First-principles data

Q: What does RPBE ΔSCF on r²SCAN+rVV10 geometries give for a C atom (bonded to H and 2 C, and to Mo of the surface; C-C 1.43 to 1.45 Å, C-surface Mo 2.55 Å; one of 3 alike) of intact adsorbed benzene on clean (110) surface of molybdenum (surface concentration Γ = 0.89 nm⁻²) (remark: not checked against measurements)?
A: The core-level C 1s binding-energy shift (relative to C bonded to H and 2 C in gaseous C6H6, after adding the adsorbate-free surface's work function) is -1.26 eV.

Q: What does r²SCAN ΔSCF on r²SCAN+rVV10 geometries give for a C atom (in CH3O3S; bonded to 3 H and S) of the adsorbed product of the step OH* + MeSO3H → O3SMe* + H2O on hydroxylated α-Al2O3(0001) surface with 15.3 bridging OH groups per nm² (surface concentration Γ = 0.73 nm⁻²) (remark: not checked against measurements; the product may have lower forms)?
A: The core-level C 1s binding-energy shift (relative to C bonded to 3 H and S in gaseous MeSO3H) is -2.32 eV, the initial-state part of the C 1s shift (relative to C bonded to 3 H and S in gaseous MeSO3H) is -1.25 eV and the final-state (screening) part of the C 1s shift (relative to C bonded to 3 H and S in gaseous MeSO3H) is -1.07 eV.

Task: estimate the r²SCAN ΔSCF on r²SCAN+rVV10 geometries result for a C atom (bonded to 2 H and 2 C; one of 2 alike) of intact adsorbed BuOH on amorphous HfO2 surface with OH at an areal density of 6.7 nm⁻² (surface concentration Γ = 0.84 nm⁻²) (remark: not checked against measurements; one small patch, and a learned potential made the glass).
Answer: core-level C 1s binding-energy shift (relative to C bonded to 2 H and 2 C in gaseous BuOH, 1.52 and 1.52 Å from its heavy neighbours) -0.77 eV, initial-state part of the C 1s shift (relative to C bonded to 2 H and 2 C in gaseous BuOH, 1.52 and 1.52 Å from its heavy neighbours) 0.41 eV and final-state (screening) part of the C 1s shift (relative to C bonded to 2 H and 2 C in gaseous BuOH, 1.52 and 1.52 Å from its heavy neighbours) -1.18 eV

Task: estimate the PBEsol ΔSCF on r²SCAN+rVV10 geometries result for a C atom (in a molecule with no bond to the surface; bonded to 3 C and Ru; one of 3 alike) of intact adsorbed (2,4-dimethylpentadienyl)(ethylcyclopentadienyl)ruthenium on α-cristobalite SiO2(101) with 4.9 single silanols per nm² (coverage 0.61 per nm²) (remark: not checked against measurements).
Answer: core-level C 1s binding-energy shift (relative to C bonded to 3 C and Ru in gaseous Ru(EtCp)(dmpd), 1.43, 1.43, 1.50 and 2.15 Å from its heavy neighbours) 0.18 eV

Task: estimate the r²SCAN ΔSCF on r²SCAN+rVV10 geometries result for a C atom (bonded to 3 H and N; one of 6 alike) of intact adsorbed HfCp(NMe2)3 on pristine am-InGaZnO4 surface (surface concentration Γ = 0.86 nm⁻²) (remark: not checked against measurements; one small patch, and a learned potential made the glass).
Answer: core-level C 1s binding-energy shift (relative to C bonded to 3 H and N in gaseous HfCp(NMe2)3) 0.26 eV, initial-state part of the C 1s shift (relative to C bonded to 3 H and N in gaseous HfCp(NMe2)3) 1.28 eV and final-state (screening) part of the C 1s shift (relative to C bonded to 3 H and N in gaseous HfCp(NMe2)3) -1.02 eV

Q: What does HSE06 ΔSCF on r²SCAN+rVV10 geometries give for a C atom (bonded to O and 2 C, and to Ge of the surface) of intact adsorbed acetylacetone (enol) on bare Ge(100), with buckled dimers (p(2×2)) (coverage 0.78 per nm²) (remark: not checked against measurements)?
A: The core-level C 1s binding-energy shift (relative to C bonded to O and 2 C in gaseous Hacac, 1.31, 1.38 and 1.49 Å from its heavy neighbours) is -2.71 eV.

Q: What does HSE06 ΔSCF on r²SCAN+rVV10 geometries give for a C atom (in C5HF6O2, which has no bond to the surface; bonded to 3 F and C; one of 2 alike) of reacted hexafluoroacetylacetone (enol) (split into C5HF6O2 (with no bond to the surface) and H (on N)) on amorphous Si2N2O with 1.7 NH2, 3.4 OH and 3.4 NH per nm² (coverage 0.85 per nm²) (remark: not checked against measurements; one small patch, and a learned potential made the glass; the surface is metastable, as it has a lower form; other products may be lower)?
A: The core-level C 1s binding-energy shift (relative to C bonded to 3 F and C in gaseous Hhfac, 1.34, 1.34, 1.34 and 1.52 Å from its heavy neighbours) is -2.57 eV.

Task: estimate the PBEsol ΔSCF on r²SCAN+rVV10 geometries result for a C atom (bonded to 2 H and C, and to 2 Ru of the surface) of intact adsorbed (2,4-dimethylpentadienyl)(ethylcyclopentadienyl)ruthenium on bare Ru(0001) (coverage 0.99 per nm²) (remark: not checked against measurements; partly dissociated, with a bond stretched by over 18%).
Answer: core-level C 1s binding-energy shift (relative to C bonded to 2 H, C and Ru in gaseous Ru(EtCp)(dmpd), after adding the adsorbate-free surface's work function) 0.45 eV